formula & space group & system & functional & remark & result \\
\hline
MnNi & Cmmm, orthorhombic & - & GGA-PBEsol & doubtful & D(E) averaged from about 0.2 eV below to about 0.2 eV above EF 0.755 states/eV per atom; spin polarization near the Fermi level 17.15 %; modulus of rigidity (Hill average) 99.27 GPa; Young's modulus E in the Hill approximation 249.1 GPa; largest on-site spin moment 2.920 μB; ν_VRH 0.254 \\
Zr4Cu3Ni5Sn4 & P-43m & - & GGA-PBEsol & - & atomic volume 15.4 Å^3/atom \\
BaBi2Zn2 & I4/mmm, tetragonal & +1.5% strain along the [110] axis, no transverse cell relaxation & revTPSS & - & D(E) averaged from about 0.2 eV below to about 0.2 eV above EF 0.272 states/eV per atom \\
Al2BaNbO6 & I-42m, tetragonal & at 6 gigapascals & r²SCAN & - & atomic volume 10.3 Å^3/atom \\
C12H12N2S2 & P-1, triclinic & at 3 gigapascals & r²SCAN+D3(BJ) & - & CBM effective mass 1.03 m0 \\
Hf3Y4 & I4/mmm, tetragonal & - & r²SCAN & without LO-TO splitting & highest-frequency Γ mode without LO–TO splitting 120 cm-1 \\
Nb2RuIrO8 & Imm2 & - & PBEsol+DMFT & - & highest long-lived on-site d-electron moment in the paramagnetic (PM) phase 0.805 μB; highest instantaneous on-site magnetic moment of the d electrons 1.420 μB \\
C32H34N2O2S2 & P-1 & at 3 GPa & rVV10 & doubtful & hole effective mass (harmonic mean over directions) 7.001 m0 \\